HISS predicts that the (11-20) surface of MgLa2HfO6 in R-3 (11.4 Å film) has a computed min. direct gap of 5.874 eV.

DFT (r2SCAN) gives the (010) surface of AgSnInSe3 in Cmcm (13.4 Å film) a computed min. direct gap of 1.312 eV.

GW (G0W0 from r2SCAN) gives chalcopyrite AlAs2Ga in No. 122 a computed min. direct gap of 1.927 eV.

DFT (r2SCAN) gives the (11-20) BGa2P3 surface in No. 156 (3.6 Å slab) a computed min. direct gap of 2.114 eV.